At the DFT-r2SCAN level, Cs₄Ta₃BiO₁₂ in No. 229 shows a mean atomic volume of 14.4 Å^3/atom.